{"formula": "elpasolite Rb₂KScF₆", "sg": "Fm-3m, No. 225", "xc": "r2SCAN", "density [g/cm³]": 3.34, "energy above competing phases [meV/atom]": 10, "cohesive energy [eV/atom]": 4.71}
{"formula": "LiSi2BN4", "sg": "Pmc21", "xc": "TASK", "calculated excess of the least direct gap over the band gap in TASK [eV]": 0.80}